Computed values

- kotulskite (PdTe), tungsten dopant on a palladium site (W_Pd), 1 out of 16: vdW-DF3-opt1 substitution energy E_sub 2.15 eV
- Mg₅RhAg (No. 123), palladium dopant on a rhodium site (Pd_Rh), 1 out of 4: PBEsol substitution energy E_sub -0.39 eV
- chalcopyrite ZnSnAs₂, nickel dopant on a tin site (Ni_Sn), 1 out of 8: SevenNet-l3i5 (machine-learned potential) substitution energy E_sub 0.92 eV
- Re3SnS4Te4 (R3m), Se substituting for S (next to 3 Re), 1 in 16: PET-OMat-S (machine-learned potential) substitution energy E_sub 0.37 eV
- NaScPb₂O₆ (No. 146), bismuth dopant on a lead site (Bi_Pb) (site 1 of 2), 1 out of 6: PBEsol substitution energy E_sub -0.30 eV
- Hf₂NiCu₃Al₂ (No. 156), zirconium dopant on a hafnium site (Zr_Hf) (14-fold site), 1 out of 8: PBEsol substitution energy E_sub -0.08 eV
- La2NiZn3 (Pmm2), Cd substituting for Zn (next to 1 Ni and 2 Zn), 1 in 12: HSE06 substitution energy E_sub -0.02 eV
- Cu₂Sb₂S₅, titanium dopant on an antimony site (Ti_Sb) in a sheet, 1 out of 8: r²SCAN (remark: doubtful: the cells may differ in a second way, such as a distortion that only some of them made, so their differences needn't come from the stated change) substitution energy E_sub -4.05 eV
- Zr₄CN₃ (No. 123), germanium dopant on a carbon site (Ge_C), 1 out of 4: SevenNet-0 (machine-learned potential) substitution energy E_sub 3.73 eV
- Ti₂AlN MAX phase, selenium dopant on a nitrogen site (Se_N), 1 out of 8: r2SCAN+rVV10 substitution energy E_sub 5.11 eV
- TlSe-type In₀.₅Ga₀.₅Te (No. 140), copper dopant on a gallium site (Cu_Ga), 1 out of 8: LDA substitution energy E_sub 1.25 eV
- TiNi2Sn (Fm-3m), Sb substituting for Sn, 1 in 8: HSE06 substitution energy E_sub -0.11 eV
- MgCN₂ (No. 62), oxygen dopant on a nitrogen site (O_N) (site 2 of 2), 1 out of 16: PBEsol substitution energy E_sub -0.31 eV
- ZnAs₂F₁₂ (No. 2), bromine dopant on a fluorine site (Br_F) (site 6 of 6), 1 out of 36: HSE06+D3(BJ) (remark: doubtful: it includes the strain energy of another functional's geometry) substitution energy E_sub 2.59 eV
- Y₆PtIn₂ (No. 189), zirconium dopant on an yttrium site (Zr_Y) (14-fold site), 1 out of 18: r2SCAN+SOC (remark: doubtful: it includes the strain energy of another functional's geometry) substitution energy E_sub 0.31 eV
- SnSi₅C₆ (No. 25), gallium dopant on a tin site (Ga_Sn), 1 out of 6: r2SCAN+SOC (remark: doubtful) substitution energy E_sub -0.66 eV